## Ca2CO4 (Pnma)
DFT-r2SCAN results
hole self-trapping energy: 0.93 eV
position of the hole polaron level relative to the valence band edge: 2.69 eV

## Re2SiP2 (Pbcn, No. 60)
DFT-r2SCAN results
mean atomic volume: 14.1 Å³/atom

## ZnRhF7 (Imma, No. 74)
DFT-r2SCAN results
remark: the magnetic order is undecided
magnetization M: 0.22 Bohr magnetons per atom

## Pb3HfO8 (C2/c, No. 15)
DFT-HSE06 results
magnetization M: 0.00 Bohr magnetons per atom